Computed values

[MACE-MPA-0+D3(BJ) (machine-learned potential)] Ga3AsP2O12 (space group C2), +1.6% biaxial strain in the (100) plane: energy relative to the unstrained structure = 1.641 meV/atom, average in-plane stress (tensile positive) = 1.215 GPa